{"compound": "hexagonal niobium(III) nitride (NbN)", "space_group": "P6̄m2", "system": "dissolved Li, chemical-potential range limited by precipitation of the pure elements or by vacancies forming spontaneously, without other compounds as competing phases", "method": "optB86b-vdW on r²SCAN geometries", "remark": "the same calculation in r2SCAN missed its lab check", "equilibrium activation energy of diffusion by Nb vacancies, from its most stable site (Nb-rich) [eV]": 5.35, "equilibrium activation energy of diffusion by Nb vacancies, from its most stable site (N-rich) [eV]": 2.68}
{"compound": "trigonal niobium subnitride (Nb₂N)", "space_group": "P3̄1m", "system": "dissolved Ta, chemical-potential range limited by precipitation of the pure elements or by vacancies forming spontaneously, without other compounds as competing phases", "method": "PBEsol on r²SCAN geometries", "remark": "the same calculation in r2SCAN missed its lab check", "equilibrium activation energy of diffusion by Nb vacancies, from its most stable site (Nb-rich) [eV]": 6.65, "equilibrium activation energy of diffusion by Nb vacancies, from its most stable site (N-rich) [eV]": 5.04}
{"compound": "NbSi2", "space_group": "P6222", "system": "dissolved Ag, rich limits set by the pure elements or spontaneous vacancies, ignoring other compounds", "method": "RPBE on r²SCAN geometries", "remark": "the same calculation in r2SCAN missed its lab check; this route is in doubt", "equilibrium activation energy of diffusion by Nb vacancies, from its most stable site (Nb-rich) [eV]": 10.33, "equilibrium activation energy of diffusion by Nb vacancies, from its most stable site (Si-rich) [eV]": 6.39}